First-principles data

Within DFT (r2SCAN), the Cu-Zn-Al compound Cu4Zn3Al2 in P-3m1 is found to have a unit-cell edge length a of 4.153 angstrom, a unit-cell parameter c of 7.700 angstrom, a ρ of 7.280 g/cm³, an average nearest-neighbor distance ⟨dNN⟩ of 2.515 angstrom and a closest atom–atom distance of 2.496 angstrom.
Within hybrid DFT (HSE06), ordered Sn0.5Ge0.5 (10-10) in P63mc (H-terminated 3.7 Å slab) is found to have a computed min. direct gap of 1.817 eV.
Within DFT-PBEsol, the Y-Au-Cu-Zn compound Y4AuCu2Zn in R-3m is found to have an elastic stiffness constant C33 of 128.2 GPa, an elastic stiffness constant C44 of 33.95 GPa, a νH of 0.305, a longitudinal wave speed cL in a polycrystal of 4.168 km s⁻¹, a transverse elastic wave velocity in the polycrystal of 2.209 km s⁻¹ and a ΘD (elastic) of 265.8 K.
A (100) slab of Fe-Pt compound Fe8Pt in I4/mmm (film 8.6 angstroms in thickness) was studied in HISS, where its density of states within about 0.2 eV of the Fermi energy equals 0.249 states/eV per atom, its spin polarization near the Fermi level equals -12.84 % and its maximum spin magnetic moment on a single atom equals 3.363 Bohr magnetons.
the Ru-Rh-Ni-Al compound Ru2RhNi2Al5 in P4mm was studied in DFT (LDA), where its density of states within about 0.4 eV of the Fermi energy equals 0.464 states/eV per atom.
Ti2W in P-3m1 was studied in DFT (r2SCAN), where its density of states within about 0.4 eV of the Fermi energy equals 1.312 states/eV per atom.
the Pd-In compound Pd7In in I4/mmm was studied in DFT-PBEsol, where its formation energy from the elements equals -0.24 eV atom⁻¹.
Co incorporated on the Si sublattice (Co(Si)) in hexagonal chromium disilicide (1 in every 18 substituted) was studied in N12-SX (remark: doubtful: the run may have ended in a false, metastable or unconverged electronic or spin state), where its total spin magnetic moment of the cell equals 3 Bohr magnetons and its maximum spin magnetic moment on a single atom equals 1.194 Bohr magnetons.
Within hybrid DFT (HSE06), the Sc-Hf-Sn compound ScHfSn in P4/nmm is found to have a computed electronic band gap of 0.00 eV.
Within vdW-DF2, Gd2BiO2 in Fmmm is found to have a magnetic moment per atom of 2.79 μB per atom.
A neutral Au antisite on the Sc site (Au(Sc)) in Sc-Rh-Au compound ScRhAu2 in P4/mmm (32-atom supercell, referenced to the pure elements) was studied in DFT-PBEsol, where its formation energy E_f equals 3.18 eV.
Substitutional Zn (Zn(Au)) in hcp gold in P63/mmc (1 in every 36 substituted) was studied in DFT (r2SCAN), where its mean dopant-site bond length (CN = 12) equals 2.872 angstrom and its relative change in mean atomic volume equals -0.657 %.
Within DFT-PBEsol, P incorporated on the N sublattice (P(N)) in strontium magnesium nitride Sr3MgN in R-3m (1 in every 7 substituted) is found to have a density of states within about 0.4 eV of the Fermi energy of 0.798 states/eV per atom.
Within DFT (r2SCAN), the titanium arsenide Ti4As3 in I-43d is found to have a density of states within about 0.4 eV of the Fermi energy of 0.765 states/eV per atom.
the Ti-Ir-Ga compound TiIr2Ga in I4/mmm was studied in DFT (r2SCAN), where its computed electronic band gap equals 0.00 eV.
S incorporated on the As sublattice (S(As)) (site 2 of 5) in In4Al3P2As5 in P1 (1 in every 10 substituted) was studied in DFT (r2SCAN), where its unit-cell edge length a equals 4.131 angstrom, its lattice parameter b equals 7.158 angstrom, its unit-cell parameter c equals 12.48 angstrom, its mean dopant-site bond length (CN = 4) equals 2.590 angstrom and its relative change in mean atomic volume equals 0.122 %.